First-principles data

Crystal, Symmetry, System, Theory, Remark, Result, measured
HfZrNbN3, Imm2, "(010) surface, 6.7 Å film", GGA-PBE, doubtful, density of electronic states g(E) within roughly 0.2 eV on either side of the Fermi level 0.365 states/eV per atom, -
In6P5As, Cm, -, GGA-PBE, -, effective mass of electrons 0.04 m_0, -
PdTe2, Pa-3, -, GGA-PBEsol, -, a-axis lattice constant 6.576 angstrom; ρ 8.448 g cm⁻³; mean nearest-neighbor separation 2.716 angstrom; minimum distance between any two atoms 2.716 angstrom, "PdTe2 (Cd(OH)2 (C6) type, P-3m1): density 8.3 g/cm³ (single crystal, X-ray density)"
GaAlS3, C2/m, "(100) surface, 15.1 Å film", HSE06@PBE, -, conduction band minimum below the vacuum level 4.3 eV, -
PdTeSe, P3m1, "neutral native palladium interstitial, 27-atom cell, from the pure elements", GGA-PBE, doubtful: it includes the strain energy of another functional's geometry, energy of formation 1.1 eV, -
rock-salt ScC (001) surface, -, 4.6 Å film, PET-OMAD-S (machine-learned potential), -, E_surf 1.4 J/m², -
Ge4Si, C2/m, -, HSE06@PBE, "doubtful: the step to a band edge, which was taken from another method's bands, may not hold here", theoretical E_gap 0.8 eV, "Ge0.8Si0.2 (alloy, Fd-3m): band gap 0.86 eV (single crystal)"
SiGe2S6, C2, -, GGA-PBEsol, -, hole effective mass (harmonic mean over directions) 0.953 m_0; mixing enthalpy with respect to P3221 SiS2 and P3221 GeS2 -1.650 meV atom⁻¹, -
AlGaAs2, P1, "neutral aluminum-site vacancy (site 3 of 3), 24-atom cell", MS2, -, highest spin moment of any atom 0.145 Bohr magnetons, -
rock-salt InP, -, "silicon replacing phosphorus, 1 in 16", SevenNet-0 (machine-learned potential), -, energy of substitution 0.9 eV, -
Ru, -, -, AM05, -, density of electronic states g(E) within roughly 0.2 eV on either side of the Fermi level 0.783 states/eV per atom, -
CaF2-type Al2Pt, -, -, GGA-PBE, -, density of electronic states g(E) within roughly 0.2 eV on either side of the Fermi level 0.393 states/eV per atom; average electron speed at the Fermi level 9.894 10⁵ m/s, -